DFT results

crystal  symmetry  theory  calculated band gap by CAM-B3LYP [eV]
YRb3F6  P2_1/c, #14  CAM-B3LYP  11.52